{"compound": "V vacancy on the Si/V-terminated (11-20) surface of C40 VSi2", "system": "lowest-energy termination, no surface reconstruction", "method": "PBEsol", "remark": "the same calculation in r2SCAN missed its lab check on pure metals' adatoms; a lower path may exist; a lower form of the defect may exist; may include the magnetism of the slab's underside; uses lower magnetic states in which it wasn't relaxed; this ideal face wouldn't be stable in equilibrium", "Em (∥ [001]) [eV]": 4.00, "activation energy for diffusion along [001] (formation + migration), stoichiometric crystal at 300 °C [eV]": 4.22}
{"compound": "amorphous In-Ga-Zn oxide (In:Ga:Zn = 2:1:1)", "system": "In atom (with a share of the trapped electrons; neighbours O at 2.05, 2.13, 2.23 and 2.33 Å; nearest metal In at 2.72 Å; 5.37 Å from the defect) at interstitial H (charge -1; as a hydroxyl; nearest metals Zn at 2.5 Å, Zn at 2.6 Å, Ga at 2.7 Å, In at 2.8 Å and Ga at 3.0 Å)", "method": "LAK on r2SCAN geometries", "remark": "such values missed their lab check, which had only other elements; a learned potential made the glass; the structure isn't a minimum in HSE06; metals trap two of the electrons, and in HSE06 such forms are almost never as stable as charge +1; includes a lasting rearrangement of the glass", "¹¹⁵In NQCC (C_Q) [MHz]": -215, "electric-field-gradient (EFG) asymmetry η": 0.70}
{"compound": "gas-phase dissociation Rh(EtCp)(cod)⁺ → Rh(cod)⁺ + EtCp", "system": "cod: 1,5-cyclooctadiene", "method": "ωB97M-V//ωB97X-D3(BJ)", "remark": "not checked against measurements", "fragmentation energy at 0 K [eV]": 3.54}
{"compound": "TS of the ligand exchange NiCl2(g) + Si2H6(g) → NiHCl(g) + SiH3SiH2Cl(g)", "system": "reaction in the triplet state", "method": "ωB97X-D3(BJ)", "Mayer bond order of the additional Ni–H bond between the two reactants": 0.25, "sum of Hirshfeld charges on the atoms of the first reactant [e]": -0.11, "net spin population on the first reactant fragment": 1.80}
{"compound": "cubic GaAs", "system": "Ir interstitial (Ir_i), net spin moment: 1 μB for charge +2, 2 μB for charge +1", "method": "HSE06", "remark": "the spin is unsure", "offset ΔQ of the potential energy curve minima for charge states +2 and +1 [amu^½ Å]": 2.09, "max. atomic displacement, +2/+1 [Å]": 0.08}
{"compound": "gas-phase reaction TaCl4(NHiPr) → TaHCl4 + HN=CMe2", "method": "ωB97M(2)//PBE0-D3(BJ)", "remark": "not checked against measurements", "ΔH(298 K) of reaction [kJ mol⁻¹]": 201.6}
{"compound": "gas-phase DEA reaction MoOCl2 + e⁻ → MoCl2⁻ + O", "method": "CCSD(T)//ωB97X-D3(BJ)", "remark": "not checked against measurements; a large triples correction", "minimum energy thermochemically required for the reaction at 0 K [eV]": 4.35}
{"compound": "an adlayer of CH on Si/Ti-terminated C54-TiSi2(131) (axes a < b < c)", "system": "1.11 nm² cell", "method": "r2SCAN+rVV10//rev-vdW-DF2", "remark": "not checked against measurements; the surface itself rearranges", "ΔEf per adsorbate at 10.9 nm^-2 vs. CH4(g) and H2(g), mean [eV]": 1.32}
{"compound": "clean RuAl(110)", "system": "Cl atom (bonded to Nb, and to Ru of the surface; one of 4 alike) of intact adsorbed NbCl5, areal coverage of 1.00 per square nanometer", "method": "PBEsol ΔSCF on r2SCAN+rVV10 geometries", "remark": "its lab check passed, but had no case like this; at best metastable, as a reacted form is lower", "EB(Cl 2p3/2) (EF = 0, calibrated to one experimental line) [eV]": 198.66}
{"compound": "amorphous In-Ga-Zn oxide (In:Ga:Zn = 1:1:2)", "system": "In atom (bonded to 5 O; 3.19 Å from the defect) at interstitial H (charge -1; as a hydroxyl; nearest metals Zn at 2.3 Å, Zn at 2.5 Å, Zn at 2.6 Å, In at 2.9 Å and Zn at 2.9 Å)", "method": "r2SCAN", "remark": "such values missed their lab check, which had only other elements; a learned potential made the glass; it may ionize in a larger cell; metals trap two of the electrons, and in HSE06 such forms are almost never as stable as charge +1; includes a lasting rearrangement of the glass", "¹¹⁵In NQCC (C_Q) [MHz]": 218, "electric-field-gradient (EFG) asymmetry η": 0.58}
{"compound": "isolated neutral B–Re diatomic system", "system": "for the lowest state found, signed by the polarity of the rhenium end", "method": "scalar-relativistic r2SCAN", "dipole moment at R = 1.1 Å [D]": 1.63, "dipole moment at R = 1.2 Å [D]": 2.25, "dipole moment at R = 1.3 Å [D]": 2.61, "dipole moment at R = 1.4 Å [D]": 2.81, "dipole moment at R = 1.5 Å [D]": 2.90, "dipole moment at R = 1.6 Å [D]": 2.91}
{"compound": "Ge", "space_group": "Fd-3m", "system": "in shear on (001) along [100], other stresses relaxed", "method": "r2SCAN", "relative change in shear-plane spacing at 21% shear strain [%]": 2.9, "relative change in shear-plane spacing at 23.6% shear strain [%]": 3.2, "relative change in shear-plane spacing at 24.5% shear strain [%]": 3.2, "relative change in shear-plane spacing at 26.2% shear strain [%]": 3.1, "relative change in shear-plane spacing at 28% shear strain [%]": 2.8}
{"compound": "orthorhombic LuSi", "space_group": "Cmcm", "system": "at stoichiometry", "method": "r2SCAN + transition-state theory with r2SCAN vibrations", "remark": "this method missed its lab check on diffusion in compounds; a lower path may exist", "activation energy for net-transport (not tracer) diffusion of Lu along the a axis at 300 °C [eV]": 4.40, "log₁₀(Da / cm² s⁻¹) for net Lu transport at 100 °C (non-tracer)": -59.9, "log₁₀(Da / cm² s⁻¹) for net Lu transport at 300 °C (non-tracer)": -39.2, "log₁₀(Da / cm² s⁻¹) for net Lu transport at 400 °C (non-tracer)": -33.5, "D0 of Lu along the a axis for net transport (not tracer diffusion) [cm²/s]": 0.3, "activation volume for net-transport (non-tracer) diffusion of Lu along the a axis [atomic volumes]": 1.25}
{"compound": "amorphous In-Ga-Zn oxide (In:Ga:Zn = 1:3:2)", "system": "Zn atom (bonded to 4 O; 3.13 Å from the defect) at interstitial H (charge -1; as a hydroxyl; nearest metals Ga at 2.4 Å, Ga at 2.4 Å, In at 2.6 Å, In at 2.6 Å and Ga at 3.0 Å)", "method": "LAK on r2SCAN geometries", "remark": "such values missed their lab check; a learned potential made the glass; it may ionize in a larger cell; metals trap two of the electrons, and in HSE06 such forms are almost never as stable as charge +1", "nuclear quadrupole coupling constant C_Q of ⁶⁷Zn [MHz]": -29.5}
{"compound": "the aqueous equilibrium [Ni(H2O)6]²⁺ + H3SiO4⁻ ⇌ [Ni(H3SiO4)(H2O)5]⁺ + H2O", "system": "ligand, in any protonation state: silicate", "method": "ωB97M-V/SMD//B3LYP-D4 with 12 explicit outer waters", "remark": "this method missed its lab check; the method's mean absolute error on like measurements is 1.8 log units", "log10 of the association constant at 25 °C": 4.1, "standard molar Gibbs energy of reaction at 25 °C [kJ mol⁻¹]": -23.2}
{"compound": "BF3 on Ru(0001)-(1×1)-H with H in fcc hollow sites", "system": "undissociated, 0.99 molecules/nm²", "method": "vdW-DF2", "remark": "not checked against measurements", "adsorption energy (negative if bound) [eV]": -0.20}
{"compound": "gaseous MoPhF5", "system": "name: pentafluoro(phenyl)molybdenum", "method": "ωB97M-V//ωB97X-D3(BJ)", "ΔE_relax (cation, neutral geometry → rearranged cation geometry) [eV]": -1.90, "energy change of the anion on relaxation from the neutral geometry [eV]": -0.51}
{"compound": "gas-phase reaction HfCl3(OiPr) → HfHCl3 + Me2CO", "method": "transition-state theory on ωB97M-V", "remark": "not checked against measurements; the saddle lies below the separated products", "log10(k∞/s⁻¹) at 200 °C": -9.4, "log10(k∞/s⁻¹) at 300 °C": -4.5, "log10(k∞/s⁻¹) at 400 °C": -2.0}
{"compound": "gaseous ZrO", "system": "name: zirconium monoxide", "method": "binary-encounter-Bethe (BEB) theory on Hartree-Fock orbitals with an ωB97M-V threshold", "remark": "not checked against measurements; its ionization threshold is unsure; Hartree-Fock's electronic state may differ from DFT's; a ground state's spin is unsure; spin-contaminated", "electron collisional ionisation rate coefficient in a Maxwellian plasma with kT_e = 2 eV [m³/s]": 1.7e-15, "electron collisional ionisation rate coefficient in a Maxwellian plasma with kT_e = 3 eV [m³/s]": 6.9e-15, "electron collisional ionisation rate coefficient in a Maxwellian plasma with kT_e = 5 eV [m³/s]": 2.5e-14, "electron collisional ionisation rate coefficient in a Maxwellian plasma with kT_e = 10 eV [m³/s]": 8e-14}
{"compound": "polar o-phase (Pca21) Hf0.5Zr0.5O2 (010) film with 6 layers of metal ions and vacuum on both sides", "system": "c as the polar axis, Hf layers alternating with Zr layers, each surface carrying 3 adsorbed H2O per 27 Å²", "method": "one-shot HSE06 on r2SCAN+rVV10 orbitals and geometries", "remark": "not checked against measurements; some molecules are loosely bound and turn easily; sensitive to the arrangement of H; the k-mesh can miss a band edge", "electron affinity (EA) based on the bulk conduction band edge, averaged over the top and bottom surfaces [eV]": 1.29}
{"compound": "cubic AlSb", "system": "Sn substituting for Al (SnAl), charge state +1, free-carrier scattering neglected, defect concentration 1 × 10²⁰ cm⁻³", "method": "r2SCAN + T-matrix and Boltzmann transport", "remark": "this method missed its lab check on dopants that give free carriers; the defect's scattering is probably a little low", "kL (T = 200 K) [W/m-K]": 42.4, "kL (T = 400 K) [W/m-K]": 24.5, "kL (T = 600 K) [W/m-K]": 17.0}
{"compound": "polar orthorhombic (Pca21) Hf0.5Zr0.5O2 with Sc on 6.25% of the cation sites and compensating vacancies on 1.56% of the O sites", "system": "(111)-oriented film at -3% epitaxial strain, biaxial, one Hf15Zr15Sc2O63 special quasirandom structure, uniform switching in which polar layers become spacers and vice versa", "method": "PBEsol", "remark": "not checked against measurements", "ferroelectric switching energy barrier [meV per formula unit]": 40.2, "ΔE(reversed − initial), same dopant site occupancy [meV per formula unit]": 20.8, "half the switched polarization along c [μC cm⁻²]": 56.3}
{"compound": "electron-impact dissociative attachment of RhBr(CO)3 gas forming Rh(CO)3 and Br⁻", "method": "ωB97M-V//ωB97X-D3(BJ)", "remark": "not checked against measurements", "minimum energy thermochemically required for the reaction at 0 K [eV]": -0.06}
{"compound": "an extra Ba atom in fluorosilicate glass (SiOF) with 7% F", "system": "charge +1, mean over cells' lowest sites", "method": "r2SCAN", "remark": "this method missed its lab check; the glass is a bond-switching model", "first-neighbour distance of the Ba atom [Å]": 2.76}
{"compound": "3-layer stack of GaSe in AbbA BccB CbbC stacking", "system": "sites labeled bottom to top, uppercase for anions and lowercase for cations", "method": "r2SCAN+rVV10", "remark": "not checked against measurements", "calculated Eg [eV]": 1.83}
{"compound": "HiPr-amd adsorbed on Ni/Si-terminated NiSi(111)", "system": "HiPr-amd: N,N'-diisopropylacetamidine", "method": "rev-vdW-DF2", "shortest C–Si bond length between adsorbate and surface [Å]": 2.03, "shortest N–Si bond length between adsorbate and surface [Å]": 1.78, "longest carbon-carbon bond length in the adsorbate [Å]": 1.53, "maximum C-N bond length within the adsorbate [Å]": 1.58}
{"compound": "low-k organosilicate glass (SiCOH) with a 2:3 CH3:Si ratio (Si27C18O45H54 supercell)", "system": "reaction Si-CH3 + HBr → Si-Br + CH4 of one molecule with one Si-CH3 bond, on average for 3 bonds taken as representative", "method": "PBE0-D3(BJ) on r2SCAN+rVV10 geometries", "remark": "the same calculation in r2SCAN+rVV10 missed its lab check on reaction energies; the glass is a bond-switching model", "E_products − E_reactants (free molecule and empty glass as reactants, byproduct removed to the gas phase) [eV]": -0.97}
{"compound": "electron-induced loss of a singly charged iodine cation from gas-phase BClI leaving neutral BCl and 2 free electrons", "method": "PBE0-D3(BJ)//ωB97X-D3(BJ)", "remark": "not checked against measurements", "minimum energy thermochemically required for the reaction at 0 K [eV]": 12.59}
{"compound": "amorphous Al2O3 with 7.2 OH per nm²", "system": "reaction O-[C4H12NSi]* + MoCl5 → O-MoCl4* + [C4H12NSi]Cl at a full inhibitor layer of bis(dimethylamino)dimethylsilane (bound by SiMe2(NMe2)2 + H* → SiC4H12N* + C2H7N; 1.8 per nm²), 1.11 nm² cell", "method": "r2SCAN+rVV10", "remark": "not checked against measurements; one patch of a glass that a learned potential made; other bonds change too; the slab has a lower form", "reaction energy with the products still adsorbed, referenced to the separated reactants [eV]": -1.20, "E(separated products) − E(separated reactants) [eV]": -0.78}
{"compound": "fcc Cu", "system": "Zn-vacancy complex (VCu–ZnCu), in the lowest-energy configuration along its migration path", "method": "PBEsol", "remark": "a rival form or path lies close; this method missed its lab check", "Ω_rel [Å³]": -2.2}
{"compound": "gas-phase dissociative electron attachment e⁻ + ZnMe(O2CH) → ZnMe⁻ + O2CH", "method": "ωB97M-V//ωB97X-D3(BJ)", "remark": "not checked against measurements", "minimum energy thermochemically required for the reaction at 0 K [eV]": 3.87}
{"compound": "interstitial H near the interface of amorphous HfO2 on monolayer WS2", "system": "0.4 Å into the monolayer WS2 from interface 2, bonded to 1 O at charge +1, bonded to 1 Hf at charge -1, Fermi level at the VBM of monolayer WS2, against H2 molecules", "method": "HSE06+D3(BJ)", "remark": "one site in one model; not checked against measurements", "formation energy, charge state +1 [eV]": -2.42, "formation energy, charge state 0 [eV]": 1.85, "formation energy, charge state -1 [eV]": 2.77}